Formula	Symmetry	System	experiment	Functional	Result
Cu3Pt2Ni3	R-3m, #166	-	-	r2SCAN	K0 205 GPa
Mn2BiLuSi2O10	C2, #5	-	-	HSE06	calculated E_gap 3.81 eV
bcc elemental chromium	-	-	-	r2SCAN	formation energy per atom 0.00 eV per atom
CrZrMg2C2N2	P63/mmc, #194	-	-	r2SCAN	cell volume per atom 10.8 A^3/atom
In2TeSe5	P1, #1	-	-	r2SCAN+rVV10	ρ 5.43 g/cm3; cohesive energy per atom 3.06 eV per atom
TiBiO3	P4mm, #99	-	-	r2SCAN+U+rVV10	cell volume per atom 13.5 A^3/atom
RuMoHf	P2/m, #10	-	-	r2SCAN	formation energy per atom -0.42 eV per atom
Co2Sr3O6	Ccce, #68	-	-	PBEsol+DMFT at 600 K	share of the density of states projected onto magnetic ions at the poorer edge of that gap 56 %
Te2S	P31, #144	-	-	r2SCAN+rVV10	total magnetic moment per atom 0.00 μB per atom
V3BC2	Cmcm, #63	no spin	-	r2SCAN	ρ 5.57 g/cm3; cohesive energy per atom 6.57 eV per atom; DOS at the Fermi level 0.479 per eV per atom
holmium oxide chloride	R-3m, #166	-	-	r2SCAN+rVV10	modulus of rigidity (G) 24 GPa; elastic modulus 60 GPa
Mo3Ni2Cl14	P-1, #2	-	-	derived from the RPA on the spins' coupling (on r2SCAN+U's orbitals)	EFM − E_AFM for the lowest antiparallel configuration (RPA) 107 meV per magnetic atom
InPd8Ni4Sc3	I4/mmm, #139	-	-	r2SCAN	total magnetic moment per atom 0.11 μB per atom
Pt2SiS4	R-3m, #166	-	-	r2SCAN+rVV10	calculated E_gap 0.00 eV
Ir2CeBa4O12	R-3m, #166	-	-	HSE06	calculated minimum direct energy gap 2.14 eV
PtY	Cmcm, #63	compare: structure	-	LDA against the same structure relaxed again	LDA energy relative to the lower-energy structure reported for its trial 12 meV atom⁻¹
MnP-type palladium monosilicide	-	no spin	PdSi (MnP type, Pnma): density 7.693 g/cm³ (X-ray density)	r2SCAN	ρ 7.56 g/cm3; cohesive energy per atom 4.89 eV per atom; DOS at the Fermi level 0.249 per eV per atom
Y5C3P	P2/m, #10	-	-	r2SCAN	total magnetic moment per atom 0.00 μB per atom
GeTcO4(010) surface	Pmn21, #31	-	-	r2SCAN	ionization energy 7.19 eV
BeAg2Cs2As2	C2/m, #12	-	-	r2SCAN	total magnetic moment per atom 0.00 μB per atom
Ca3Al2As4	C2/m	-	-	r2SCAN+rVV10	cell volume per atom 23.7 A^3/atom
Fe4LaCa3Si4	P4mm, #99	-	-	r2SCAN	formation energy per atom -0.39 eV per atom
TiCa4O2S4	I4/mmm, #139	no spin	-	r2SCAN	cell volume per atom 18.6 A^3/atom
ZnAg4S3	P21, #4	-	-	r2SCAN+rVV10	calculated minimum direct energy gap 0.99 eV